binary-encounter-Bethe (BEB) theory on Hartree-Fock orbitals with an ωB97M-V threshold predicts that gaseous Ti(OMe)4(SMe2) (name: (dimethyl sulfide)tetramethoxotitanium) (remark: not checked against measurements) has an electron-impact TICS at 10 eV of 0.258 Å², an electron-impact TICS at 12 eV of 0.800 Å², an electron-impact TICS at 15 eV of 3.15 Å², an electron-impact TICS at 20 eV of 8.93 Å², an electron-impact TICS at 30 eV of 18.4 Å² and an electron-impact TICS at 50 eV of 26.9 Å². binary-encounter-Bethe (BEB) theory on G0W0 levels//ωB97X-D3(BJ) predicts that gaseous MoO2S (name: dioxosulfidomolybdenum) (remark: not checked against measurements) has an electron-impact TICS at 10 eV of 0.0189 Å², an electron-impact TICS at 12 eV of 0.595 Å², an electron-impact TICS at 15 eV of 2.05 Å², an electron-impact TICS at 20 eV of 4.69 Å², an electron-impact TICS at 30 eV of 8.16 Å² and an electron-impact TICS at 50 eV of 10.9 Å². binary-encounter-Bethe (BEB) theory on G0W0 levels//ωB97X-D3(BJ) gives gaseous POI2 (name: diiodooxophosphorus) (remark: not checked against measurements) an electron-impact TICS at 10 eV of 0.0687 Å², an electron-impact TICS at 12 eV of 1.23 Å², an electron-impact TICS at 15 eV of 3.71 Å², an electron-impact TICS at 20 eV of 7.40 Å², an electron-impact TICS at 30 eV of 11.9 Å² and an electron-impact TICS at 50 eV of 14.9 Å². binary-encounter-Bethe (BEB) theory on G0W0 levels//ωB97X-D3(BJ) predicts that gaseous OsBr2 (name: osmium dibromide) (remark: not checked against measurements) has an electron-impact TICS at 10 eV of 0.115 Å², an electron-impact TICS at 12 eV of 0.902 Å², an electron-impact TICS at 15 eV of 3.42 Å², an electron-impact TICS at 20 eV of 7.11 Å², an electron-impact TICS at 30 eV of 11.4 Å² and an electron-impact TICS at 50 eV of 14.2 Å². binary-encounter-Bethe (BEB) theory on G0W0 levels//ωB97X-D3(BJ) gives gaseous Ru(EtCp)Me(CO)2 (name: dicarbonyl(ethylcyclopentadienyl)(methyl)ruthenium) (remark: not checked against measurements) an electron-impact TICS at 10 eV of 0.782 Å², an electron-impact TICS at 12 eV of 2.27 Å², an electron-impact TICS at 15 eV of 5.35 Å², an electron-impact TICS at 20 eV of 12.3 Å², an electron-impact TICS at 30 eV of 22.7 Å² and an electron-impact TICS at 50 eV of 31.2 Å². binary-encounter-Bethe (BEB) theory on G0W0 levels//ωB97X-D3(BJ) gives gaseous Sn(OtBu)3 (name: tris(tert-butoxo)tin) (remark: not checked against measurements) an electron-impact TICS at 10 eV of 0.213 Å², an electron-impact TICS at 12 eV of 1.35 Å², an electron-impact TICS at 15 eV of 5.57 Å², an electron-impact TICS at 20 eV of 15.7 Å², an electron-impact TICS at 30 eV of 30.3 Å² and an electron-impact TICS at 50 eV of 42.2 Å². binary-encounter-Bethe (BEB) theory on G0W0 levels//ωB97X-D3(BJ) predicts that gaseous In(OEt)3 (name: triethoxoindium) (remark: not checked against measurements) has an electron-impact TICS at 10 eV of 0.00916 Å², an electron-impact TICS at 12 eV of 0.905 Å², an electron-impact TICS at 15 eV of 3.22 Å², an electron-impact TICS at 20 eV of 8.90 Å², an electron-impact TICS at 30 eV of 17.5 Å² and an electron-impact TICS at 50 eV of 25.2 Å². binary-encounter-Bethe (BEB) theory on G0W0 levels//ωB97X-D3(BJ) predicts that gaseous Ir(OMe)3 (name: trimethoxoiridium) (remark: not checked against measurements) has an electron-impact TICS at 10 eV of 0.760 Å², an electron-impact TICS at 12 eV of 1.79 Å², an electron-impact TICS at 15 eV of 3.96 Å², an electron-impact TICS at 20 eV of 8.42 Å², an electron-impact TICS at 30 eV of 14.9 Å² and an electron-impact TICS at 50 eV of 20.5 Å². binary-encounter-Bethe (BEB) theory on G0W0 levels//ωB97X-D3(BJ) predicts that gaseous RuClBr3 (name: tribromochlororuthenium) (remark: not checked against measurements) has an electron-impact TICS at 10 eV of 0.139 Å², an electron-impact TICS at 12 eV of 1.06 Å², an electron-impact TICS at 15 eV of 4.43 Å², an electron-impact TICS at 20 eV of 9.87 Å², an electron-impact TICS at 30 eV of 16.4 Å² and an electron-impact TICS at 50 eV of 21.0 Å². binary-encounter-Bethe (BEB) theory on G0W0 levels//ωB97X-D3(BJ) gives gaseous AsMe2(NCO) (name: (isocyanato)dimethylarsine) (remark: not checked against measurements) an electron-impact TICS at 10 eV of 0.107 Å², an electron-impact TICS at 12 eV of 0.589 Å², an electron-impact TICS at 15 eV of 1.85 Å², an electron-impact TICS at 20 eV of 5.07 Å², an electron-impact TICS at 30 eV of 9.85 Å² and an electron-impact TICS at 50 eV of 13.8 Å². binary-encounter-Bethe (BEB) theory on G0W0 levels//ωB97X-D3(BJ) predicts that gaseous AlMe2(acac) (name: (acetylacetonato)dimethylaluminium) (remark: not checked against measurements) has an electron-impact TICS at 10 eV of 0.184 Å², an electron-impact TICS at 12 eV of 0.986 Å², an electron-impact TICS at 15 eV of 3.31 Å², an electron-impact TICS at 20 eV of 8.75 Å², an electron-impact TICS at 30 eV of 16.8 Å² and an electron-impact TICS at 50 eV of 23.4 Å². binary-encounter-Bethe (BEB) theory on G0W0 levels//ωB97X-D3(BJ) predicts that gaseous InCl(OMe) (name: chloro(methoxo)indium) (remark: not checked against measurements) has an electron-impact TICS at 10 eV of 0.105 Å², an electron-impact TICS at 12 eV of 0.653 Å², an electron-impact TICS at 15 eV of 2.22 Å², an electron-impact TICS at 20 eV of 4.98 Å², an electron-impact TICS at 30 eV of 8.71 Å² and an electron-impact TICS at 50 eV of 12.0 Å². binary-encounter-Bethe (BEB) theory on Hartree-Fock orbitals with an ωB97M-V threshold gives gaseous In(NH2) (name: amidoindium) (remark: not checked against measurements) an electron-impact TICS at 10 eV of 0.547 Å², an electron-impact TICS at 12 eV of 1.35 Å², an electron-impact TICS at 15 eV of 2.37 Å² and an electron-impact TICS at 20 eV of 3.87 Å². binary-encounter-Bethe (BEB) theory on G0W0 levels//ωB97X-D3(BJ) predicts that gaseous PMe2(OtBu) (name: (tert-butoxy)dimethylphosphine) (remark: not checked against measurements) has an electron-impact TICS at 10 eV of 0.328 Å², an electron-impact TICS at 12 eV of 0.987 Å², an electron-impact TICS at 15 eV of 3.11 Å², an electron-impact TICS at 20 eV of 8.49 Å², an electron-impact TICS at 30 eV of 16.2 Å² and an electron-impact TICS at 50 eV of 22.4 Å². binary-encounter-Bethe (BEB) theory on G0W0 levels//ωB97X-D3(BJ) gives gaseous YH2(NH2) (name: amidodihydridoyttrium) (remark: not checked against measurements) an electron-impact TICS at 10 eV of 0.269 Å², an electron-impact TICS at 12 eV of 1.43 Å², an electron-impact TICS at 15 eV of 3.09 Å², an electron-impact TICS at 20 eV of 5.26 Å², an electron-impact TICS at 30 eV of 7.57 Å² and an electron-impact TICS at 50 eV of 9.13 Å². binary-encounter-Bethe (BEB) theory on G0W0 levels//ωB97X-D3(BJ) gives gaseous PtO (name: platinum monoxide) (remark: not checked against measurements) an electron-impact TICS at 10 eV of 0.0553 Å², an electron-impact TICS at 12 eV of 0.622 Å², an electron-impact TICS at 15 eV of 1.76 Å², an electron-impact TICS at 20 eV of 3.65 Å², an electron-impact TICS at 30 eV of 6.00 Å² and an electron-impact TICS at 50 eV of 7.87 Å². binary-encounter-Bethe (BEB) theory on G0W0 levels//ωB97X-D3(BJ) predicts that gaseous Pd(PF3)3 (name: tris(trifluorophosphine)palladium) (remark: not checked against measurements) has an electron-impact TICS at 10 eV of 0.0855 Å², an electron-impact TICS at 12 eV of 0.784 Å², an electron-impact TICS at 15 eV of 2.05 Å², an electron-impact TICS at 20 eV of 5.23 Å², an electron-impact TICS at 30 eV of 12.3 Å² and an electron-impact TICS at 50 eV of 19.6 Å². binary-encounter-Bethe (BEB) theory on G0W0 levels//ωB97X-D3(BJ) predicts that gaseous NiI(NH2) (name: amidoiodonickel) (remark: not checked against measurements) has an electron-impact TICS at 10 eV of 0.256 Å², an electron-impact TICS at 12 eV of 1.35 Å², an electron-impact TICS at 15 eV of 3.17 Å², an electron-impact TICS at 20 eV of 5.68 Å², an electron-impact TICS at 30 eV of 8.90 Å² and an electron-impact TICS at 50 eV of 11.2 Å². binary-encounter-Bethe (BEB) theory on G0W0 levels//ωB97X-D3(BJ) gives gaseous Al(NMe2)3 (name: tris(dimethylamido)aluminium) (remark: not checked against measurements) an electron-impact TICS at 10 eV of 0.859 Å², an electron-impact TICS at 12 eV of 1.98 Å², an electron-impact TICS at 15 eV of 4.68 Å², an electron-impact TICS at 20 eV of 11.1 Å², an electron-impact TICS at 30 eV of 20.5 Å² and an electron-impact TICS at 50 eV of 27.8 Å². binary-encounter-Bethe (BEB) theory on G0W0 levels//ωB97X-D3(BJ) gives gaseous Cu(OAc) (name: (acetato)copper) (remark: not checked against measurements) an electron-impact TICS at 10 eV of 0.0502 Å², an electron-impact TICS at 12 eV of 0.457 Å², an electron-impact TICS at 15 eV of 1.44 Å², an electron-impact TICS at 20 eV of 3.68 Å², an electron-impact TICS at 30 eV of 7.07 Å² and an electron-impact TICS at 50 eV of 10.4 Å².